{"compound": "CdCs2GeS4", "space_group": "I-4", "method": "hybrid DFT (HSE06)", "bulk modulus [GPa]": 27}
{"compound": "CGe5Sn2", "space_group": "Cmm2", "system": "under biaxial strain of +1.6% in the (100) plane", "method": "DFT (r2SCAN)", "longest distance from Ge to its first shell of neighbours [Å]": 2.618, "strain normal to the (100) plane [%]": -0.926}
{"compound": "Rb3Al2GaBi3H3", "space_group": "R3", "system": "+2% uniaxial strain along [1-100]", "method": "GLLB-SC", "calculated smallest direct gap [eV]": 0.756}
{"compound": "AgC2Pd", "space_group": "P63/mmc", "method": "PBEsol+DMFT", "largest lasting moment of a d shell in the paramagnet [μB]": 0.002, "largest instantaneous moment of a d shell [μB]": 0.968, "mass enhancement of the quasiparticles": 1.006}
{"compound": "beta-GaN", "method": "DFT (r2SCAN)", "lattice constant a [Å]": 4.506, "density [g/cm³]": 6.077, "mean distance to the nearest neighbour [Å]": 1.951, "shortest distance from N to its first shell of neighbours [Å]": 1.951, "longest distance from N to its first shell of neighbours [Å]": 1.951, "measured": "a = 4.5 Å (zincblende, 298 K), density = 6.095 g/cm³ (zincblende)"}
{"compound": "CGaNW", "space_group": "P3m1", "method": "DFT (PBEsol)", "remark": "without LO-TO splitting", "highest zone-center phonon [cm⁻¹]": 717}
{"compound": "N2NiPtSr4Zn2", "space_group": "I4/mmm", "method": "hybrid DFT (HSE06)", "bulk modulus [GPa]": 60}
{"compound": "BaLa3Al8", "space_group": "P3m1", "method": "DFT (PBEsol)", "volume [Å³ per atom]": 22.5}